Calculated properties

r2SCAN on HSE06 geometries gives the Ta–Ga complex (TaZr–GaZr) in monoclinic zirconium dioxide (space group P21/c) (charge +1, spin 1/2, about C1 symmetry, nucleus: Zr with 7 O at 2.04 to 2.30 Å, 2.3 Å from the atom with the most spin) (remark: a lower, rearranged state exists; the isotropic part is numerically unsure by about 3 MHz; the isotropic part lacks core polarization; in a test radical the isotropic part was over 25% off the all-electron value) an isotropic component of the ⁹¹Zr hyperfine tensor of 8.84 MHz.

optB88-vdW//rev-vdW-DF2 gives the reaction Al(CH3)2Cl* → Al(CH3)Cl* + CH3* on Al/Sc-terminated Al3Sc(111) precovered with 4.3 N(CH3)2 per nm² (1.16 nm² cell) (remark: the same calculation in rev-vdW-DF2 missed its lab check on clean surfaces' barriers; the surface itself rearranges; the layer rearranges into a higher form than its reference, and a lower one may exist; an adsorbed state may be short-lived; the saddle has no imaginary mode on a rigid slab) an intrinsic activation energy of the surface step, from the adsorbed reactant of 2.29 eV.

PBEsol on HSE06 geometries gives an O vacancy with added H (charge +3; 1.4 Å into the amorphous SiO2 from the interface; nearest its centre are H at 0.0 Å, O at 1.0 Å and O at 1.7 Å) in a stack of o-Hf0.5Zr0.5O2(100)/a-SiO2 heterostructure (remark: atoms' shifts narrowly missed their lab check; one small model of the interface; the alloy is an ordered stand-in; includes a wider rearrangement of the stack; atoms move off their sites; the passivant doesn't stay bonded at the defect) an initial-state O 1s core-electron binding energy shift (ΔCEBE) induced by the defect on one atom lying 3.4 Å from its centre, the 3rd of 3 classes at that radius from highest to lowest value of 0.56 eV, an initial-state O 1s core-level shift (CLS) in binding energy due to the defect for a single atom at 3.4 Å from its centre (2nd highest in value of 3 inequivalent sites there) of 0.72 eV, a change in O 1s binding energy on introducing the defect (initial-state model, single-atom value, highest among 3 kinds of site 3.4 Å from the defect centre) of 0.78 eV and a defect-induced initial-state ΔE_B(O 1s) for one atom at a distance of 3.5 Å from the defect center of 0.55 eV.

HISS gives a substitutional Pd dopant (PdC) in cubic diamond (carbon) (μ_tot(q = +2) = 0 μB, μ_tot(q = +1) = 1 μB) (remark: this method missed its lab check) a (2+/1+) level relative to the valence band maximum of 1.11 eV and a (2+/1+) level's depth below the conduction band minimum of 4.91 eV.

r2SCAN ΔSCF on r2SCAN+rVV10 geometries gives an O atom (bonded to H and O; accepting an H bond from N, donating an H bond to O) of intact adsorbed H2O2 on aminated monoclinic HfO2(001), with 3.8 bridging NH2 and 3.8 bridging OH per nm² (coverage 0.95 per nm²) (remark: not checked against measurements; the surface is metastable, as it has a lower form; less sure, as electrons probably drifted into a level that the hole pulls down) an O 1s core-level shift (CLS) referenced to the O with H and O as bonded neighbors in isolated gas-phase H2O2 of -3.24 eV and a final-state (core-hole screening) contribution to ΔE_B(O 1s), ref. O bonded to H and O in gaseous H2O2 of -3.02 eV.

r2SCAN+rVV10 gives wz-AlN:Zn,Hf with 16.7% Zn and 16.7% Hf as percentages of all cation sites ((0001) layer under equibiaxial strain of +2%, one Al32Zn8Hf8N48 special quasi-random cell, domain-wall-free polarity inversion through the h-BN-like layered structure) a transition-state cell volume normalised by the number of cation sites of 20.92 Å^3, a saddle-point c/a ratio of 1.372 and a calculated band gap E_g (at the transition state) of 1.14 eV.

DFT (r2SCAN) predicts that diffusion of aluminum along the Σ3 (112)[1-10] symmetrical tilt grain boundary in face-centered cubic rhodium (remark: this method missed its lab check) has an activation energy Q for diffusion parallel to [1-10], incl. any defect formation of 2.45 eV, an activation energy Q for diffusion parallel to [11-1], incl. any defect formation of 2.55 eV, a minimum activation energy over directions, referenced to bulk diffusion of -1.02 eV and a minimum Q_gb plus segregation energy, relative to lattice diffusion of -1.11 eV.

hybrid DFT (HSE06) predicts that polar orthorhombic (Pca21) HfO2 with Li on 6.25% of the cation sites and compensating vacancies on 4.69% of the O sites (stress-free, one quasi-random Hf30Li2O61 cell, single domain, axis 1 the long one and 3 along the polarization as counted from fluorite) (remark: not checked against measurements) has a stiffness matrix element C44 of 74 GPa, a stiffness matrix element C55 of 61 GPa and a stiffness matrix element C66 of 83 GPa.

DFT (r2SCAN) gives Cr segregant at the Al-terminated Rh(111)/α-Al2O3(0001) coincidence interface (most compressed Rh site substituted (one solute per 0.75 nm²), 3:1 commensurate cells, misorientation 30°, Al2O3 strains -2.2% and -2.2%) (remark: not checked against measurements; an idealized interface, with no sites tried inside the Al2O3; the cell's two interfaces act on each other across the thin layer; the host has moments that may be an artifact) a solute segregation energy, referenced to a substitutional site in bulk Rh (negative values favour segregation) of -0.14 eV.

rev-vdW-DF2//r2SCAN+rVV10 predicts that the reaction In(OH)2* + F* + H2O(g) → In(OH)3* + HF(g) at a top In atom (originally bonded to 6 F) on (01-12) InF3 (in-plane supercell area: 1.17 nm2) (remark: not checked against measurements) has a reaction energy ΔE for taking up the ligand of 0.05 eV.

transition-state theory on PBEsol predicts that a single antimony adatom at the B-type step edge, with its triangular microfacet, on hafnium (0001) (remark: the same calculation in r2SCAN+rVV10 missed its lab check on barriers; the prefactor is assumed, and may be tenfold off) has an interlayer mass-transport rate per path, exchange mechanism, downward, at 25 °C of 5.4e+10 s⁻¹.

HSE06-D3//r2SCAN+rVV10 gives O2 adsorbed on GaAs(100)-(2×2), ending in As-S pairs (coverage 0.78 per nm², intact) (remark: not checked against measurements; at best metastable, as a reacted form is lower in r2SCAN+rVV10; a bond of the surface opens) an adsorption energy (negative if bound) of -0.90 eV.

r2SCAN+rVV10 gives a bilayer of GaSe-type GaInS2 (S-In-Ga-S from the bottom) on GaSe-type GaInS2 (S-Ga-In-S from the bottom) with its upper layer shifted 5/6 of the cell's long diagonal from AbbA AccA stacking (sites lettered from the bottom, anions in capitals, AbbA BaaB is at 1/3) (remark: not checked against measurements) a ΔE w.r.t. AbbA BaaB stacking of 45.29 meV per unit cell and an interlayer distance between facing atomic planes of 3.447 angstrom.

ωB97M-V//ωB97X-D3(BJ) predicts that the gas-phase dissociation Cu(Me-amd)2⁺ → Cu(Me-amd) + Me-amd⁺ (rearranged) (Me-amd: N,N'-dimethylacetamidinato) (remark: not checked against measurements; a ground state's spin is unsure) has a dissociation energy (T = 0 K) of 4.15 eV.

rev-vdW-DF2 gives an ordered monolayer of the amine C6H7N (R-NH2 → RNH2*, R = phenyl) on bare RuO2(110) (2.55 molecules per nm², 1 per cell) (remark: this kind of calculation missed its lab check; r2SCAN+rVV10's magnetism here may be an artefact; without spin, though the layer may be magnetic) a z_max(molecules) − z_max(uncoated surface), excluding H atoms of 3.1 angstrom.

DFT-PBEsol gives the band of the Si-N stretch of NH bonded to Mo and Si (mixed with the Mo-N stretch of NH bonded to Mo and Si; the lower in wavenumber of 2 such; one mode per cell) at the reacting site after the step N-H* + MoO2Cl2 → N-MoO2Cl* + HCl on Si(100)-(2×1), with one NH2 and one H on each dimer, and every NH2 on the same side of the row (1.2 nm² cell) (remark: not checked against measurements; the product may have lower forms) an IR intensity per cell with the field normal to the surface of 0.0 km/mol.

r2SCAN+rVV10 gives a free-standing Hf0.5Zr0.5O2 slab (parent phase: tetragonal P42/nmc, orientation: (001), cation layers: 4) (top and bottom each with 2 replacement(s) of one O by 2 F per 26 Å² cell, alternating atomic layers of Hf and Zr, (hkl) in the 3.6 × 3.6 × 5.2 Å setting) (remark: not checked against measurements; the film left that phase as it relaxed, and what it became depends on the search; the bare film is only metastable) a surface reaction energy for HF on the bare film, per O swapped for 2 F with H2O eliminated (negative if downhill) of -2.464 eV.

DFT (r2SCAN) predicts that substitutional I on the As site (IAs) in CuAu-ordered AlGaAs2 (space group P-4m2) (ordered phase of the alloy) has a Bader charge of the I atom in charge state +2 of -0.65 e and a Bader charge of the I atom in charge state 0 of -0.72 e.

DD-PBE0 on HSE06 geometries gives the H–Hf complex (H(i)–Hf(Al)) in θ-aluminum oxide (space group C2/m) (charge -1, spin 1/2, on the Al site with 6 O at a mean 1.93 Å, about Cs symmetry, nucleus: Al with 4 O at 1.77 to 1.86 Å, 2.88 Å from the atom with the most spin) a ²⁷Al nuclear quadrupole coupling constant (NQCC) of -4.83 MHz and a spin density integrated over the atom's Voronoi cell of 0.199 electrons.

r2SCAN+rVV10 predicts that wz-ZnO:Na,In with 25% Na and 25% In as percentages of all cation sites (fully relaxed, one Zn24Na12In12O48 SQS, uniform switching through the layered hexagonal (P6_3/mmc) structure) has an average relative displacement of anions and cations on polarization reversal of 0.877 angstrom and a mean effective charge of an anion over its switching displacement of -2.05 e.

optB88-vdW//rev-vdW-DF2 predicts that SiFCH3(ads) → SiCH3(ads) + F(ads) on Si-terminated Mo5Si3(110) (remark: the same calculation in rev-vdW-DF2 missed its lab check) has an intrinsic activation energy of the surface step, from the adsorbed reactant of 0.78 eV.

ωB97M-V/SMD//B3LYP-D4 predicts that aqueous Si-O scission with HF as the etching species (SiF3-OSiH3 cluster for SiO2) (1 M etchant, 6 more waters treated explicitly, associative channel) (remark: this method missed its lab check; no saddle was found, so a constrained structure stands in for it) has a ΔE_elec of TS1 (Si-F formation) vs. separated reactants of -29.0 kJ mol⁻¹.

a mean-field microkinetic model on optB88-vdW//rev-vdW-DF2 (worse than guessing on published processes) gives IrH(PF3)4 + O2 + NH3 thermal ALD of Ir on an Ir(111) substrate, reactants dosed in the order listed (doses: 10 Pa for 2 s then 100 Pa for 10 s then 100 Pa for 10 s, with 5 s purges) (remark: this model missed its lab check; self-limited growth; not yet steady) a net Ir gain per ALD cycle at a substrate temperature of 200 °C of 3.3 atoms/nm².

binary-encounter-Bethe (BEB) theory on Hartree-Fock orbitals with an ωB97M-V threshold gives gaseous NiBr (name: nickel monobromide) (remark: not checked against measurements) an electron collisional ionisation rate coefficient in a Maxwellian plasma with kT_e = 2 eV of 4.3e-16 m³/s and an electron collisional ionisation rate coefficient in a Maxwellian plasma with kT_e = 3 eV of 2.8e-15 m³/s.